Simulation summary

## HfSn2Te6, freestanding sheet
LDA results
remark: doubtful
vacuum work function: 5.52 eV

## MoReS4, freestanding sheet, +4.5% in-plane biaxial strain
r²SCAN+SOC results
vacuum work function: 4.71 eV

## TiSSe, freestanding sheet, +2% in-plane uniaxial strain perpendicular to the shortest lattice vector
HSE06 results
vacuum work function: 5.35 eV

## MgC12, freestanding sheet
LDA results
vacuum work function: 3.68 eV

## Nb2S2SeTe, freestanding sheet
r2SCAN results
remark: doubtful
vacuum work function: 5.85 eV

## AgF, sheet, +1% biaxial strain in its plane
LDA results
vacuum work function: 7.77 eV

## SnMoTe4, sheet
rSCAN results
remark: doubtful
vacuum work function: 4.57 eV

## PdNb2Te6, freestanding sheet
PBEsol results
vacuum work function: 4.62 eV

## OsReO6, freestanding sheet
PBEsol results
remark: doubtful
vacuum work function: 6.00 eV

## NbMoS4, sheet
HSE06 results
vacuum work function: 6.28 eV

## PuBr3, freestanding sheet
PBEsol results
remark: doubtful
vacuum work function: 5.41 eV

## VOCl, freestanding sheet, +1.2% in-plane biaxial strain
PBEsol results
vacuum work function: 5.34 eV

## SnGeBi4Se8, freestanding sheet
LDA results
remark: doubtful
vacuum work function: 5.68 eV

## Si5P, freestanding sheet
HSE06 results
remark: doubtful: this k-mesh is coarse for a metal
vacuum work function: 4.21 eV

## ZnIn2S4, freestanding sheet
LDA results
remark: doubtful
vacuum work function: 6.68 eV

## K2O, sheet, on the lattice of Tl2O
PBEsol results
remark: doubtful
vacuum work function: 1.71 eV